Calculated properties

- intermetallic Ru₂Al₃ (space group No. 139), interstitial N, ground-state configuration, N adjacent to 2 Al and 4 Ru, for NH₃ reacting to give dissolved N and free H₂: DFT (r2SCAN) (remark: not checked against measurements) E_sol (no ZPE) 1.38 eV, E_sol (with ZPE) 0.97 eV
- AlN (amorphous), one He atom, energetically preferred site in one glass model, centered 2.29 Å from the nearest atom of the unperturbed network, closest approach He–Al at 2.34 Å: r2SCAN on r2SCAN+rVV10 geometries (remark: not checked against measurements; a learned potential made the glass) incorporation energy relative to the isolated gas species (negative if bound) 0.60 eV
- TaSi2 (space group P6222), Ni on Ta's site, rich limits set by the pure elements or spontaneous vacancies, ignoring other compounds: PBEsol on r2SCAN geometries (remark: not checked against measurements) heat of solution of bulk nickel at the Ta-rich limit 2.17 eV, heat of solution of bulk nickel at the Si-rich limit 0.42 eV
- interstitial Ru atom in amorphous SiOC with 9% C and no H, charge state +1, EF at midgap, averaged over the lowest-energy site of each cell: PBEsol on r2SCAN geometries (remark: not checked against measurements; the glass is a bond-switching model; this method may prefer other sites) solution energy relative to bulk Ru 4.81 eV, E_sol (ref. free Ru atom) -2.96 eV
- phosphorus-doped oxide (PSG) with 1 P per 8 Si (Si₃₂P₄O₇₄ cell), one CO molecule, energetically preferred site in one glass model, centered 3.19 Å from the nearest atom of the unperturbed network, closest approach C–O at 3.13 Å: r2SCAN+rVV10 (remark: not checked against measurements; the glass is a bond-switching model) incorporation energy relative to the isolated gas species (negative if bound) -0.33 eV, zero-point energy correction to the solution energy 0.02 eV
- tantalum aluminum carbide (Ta₂AlC) (space group No. 194), substitutional Ru on the Al site: optB86b-vdW on r2SCAN geometries (remark: not checked against measurements) E_sol(Ru), μ_Ru = E_bulk(Ru), μ_Al = E_bulk(Al) 0.96 eV
- tungsten silicide (WSi₂) (space group No. 139), substitutional Co on the W site, element-rich limits at μi = μi(pure element) or where a vacancy formation energy reaches zero, other compounds neglected: PBEsol on r2SCAN geometries (remark: not checked against measurements; may not be converged with the cell's size; the lone guest isn't fully relaxed) heat of solution of bulk cobalt at the W-rich limit 1.53 eV, heat of solution of bulk cobalt at the Si-rich limit 0.19 eV
- tungsten carbide (WC) (space group No. 187), hydrogen trapped by the tungsten vacancy, H neighboring 1 C, incl. W vacancy formation, μ_H from H₂(g), μ_W from pure W: RPBE on rescaled r2SCAN geometries (remark: not checked against measurements) E_sol (no ZPE) 5.92 eV, zero-point-corrected dissolution energy (zero-point term from r²SCAN) 6.04 eV
- added Li atom in a-Si:H (H content 10 at.%), charge state +1, EF at midgap, averaged over the lowest-energy site of each cell: DD-PBE0 on r2SCAN geometries (remark: not checked against measurements; a learned potential made the glass; the glass settled further in some cells) E_sol (ref. free Li atom) -2.32 eV
- Sb dissolved interstitially in amorphous silicon nitride SiN:H with 20% H, charge state +2, EF at midgap, averaged over the lowest-energy site of each cell: DFT (r2SCAN) (remark: not checked against measurements; the glass is a bond-switching model; the guest binds to a flaw of the glass in some cells) solution energy relative to bulk Sb 4.02 eV, E_sol (ref. free Sb atom) 1.47 eV
- molybdenum carbide (Mo₂C) (space group No. 60), substitutional Ni on the C site: optB86b-vdW on r2SCAN geometries (remark: not checked against measurements) Ni impurity formation energy, referenced to bulk Ni and diamond 3.79 eV
- NiSi (space group Pnma), interstitial Al: optB86b-vdW on r2SCAN geometries (remark: not checked against measurements; it pushes an atom of Ni off its site) solution energy of Al relative to bulk Al 2.14 eV